Calculations on VMnCoSi [F-43m] with DFT (r2SCAN) yield a magnetic polarization J of 0.26 T and a degree of spin polarisation at the Fermi energy of 100 %.
With r²SCAN+rVV10, we obtain for Cs2KUSe4 [P2/m] a distance between the nearest uranium and selenium atoms of 2.67 Å, a distance between the nearest potassium and selenium atoms of 3.22 Å and a distance between the nearest cesium and selenium atoms of 3.48 Å.
Calculations on ScPd5Ga [P4/mmm] with DFT (r2SCAN) yield a volume per atom of 16.0 Å³ per atom.
With DFT (r2SCAN), we obtain for Co2Pt9Cu [P4/mmm] (remark: metallic, and in good metals electrons carry most of the heat) a K/μ of 2.69, a v_l of 4.43 km s⁻¹, a shear-wave speed c_s of 2.21 km s⁻¹, an average sound speed v_avg of 2.48 km s⁻¹, a Θ_D of 303 K and a minimum lattice thermal conductivity of 0.83 W/(m·K).